Computed values

Task: estimate the MACE-MPA-0 (machine-learned potential) result for LaY2Lu3O9 (space group Cm).
Answer: compression modulus 141 GPa

Task: estimate the DFT (r2SCAN) result for ordered MgZr₀.₅Ti₀.₅O₃ (space group R3, No. 146) (+3% biaxial strain in (112̄0), no Poisson relaxation).
Answer: average nearest-neighbor distance 1.984 angstrom, shortest center-to-vertex distance in the Ti coordination polyhedron 1.893 angstrom and distance from Ti to its farthest first-shell neighbor 2.184 angstrom

Q: What does hybrid DFT (HSE06) give for orthorhombic dimolybdenum carbide ((100) biaxial strain, ε = +1.5%)?
A: The mean density of states in a window of roughly ±0.4 eV centred on EF is 0.417 states/eV per atom, the strain-induced change in total energy is 8.560 meV/atom and the mean biaxial stress (tension positive) is 7.498 GPa.

Task: estimate the DFT (LDA) result for Pt3PdIn2 (space group P4/mmm).
Answer: mean atomic volume 16.2 Å³/atom

Q: What does PET-OMat-S (machine-learned potential) give for GaCoMoC (space group P3̄m1, No. 164)?
A: The elastic stiffness constant C44 is 96.50 GPa, the Hill-averaged Poisson ratio is 0.303, the aggregate compressional wave velocity VP is 5.883 km s⁻¹, the polycrystalline transverse sound velocity is 3.129 km s⁻¹ and the elastic Debye temperature θD is 454.5 K.

Task: estimate the DFT-PBEsol result for Co3Ru2Cu2 (space group C2/m).
Answer: magnetic moment 0.55 μB per atom

Q: What does rVV10 give for C5H3Br2N (space group Fmm2) (remark: doubtful)?
A: The me* is 2.30 m0.

Q: What does SevenNet-0 (machine-learned potential) give for Ba₂SrAs₂ (space group P3̄m1, No. 164)?
A: The elastic stiffness constant C11 is 28.69 GPa, the elastic stiffness constant C12 is 23.17 GPa, the elastic stiffness constant C13 is 21.37 GPa, the elastic stiffness constant C33 is 25.95 GPa and the elastic stiffness constant C44 is 12.43 GPa.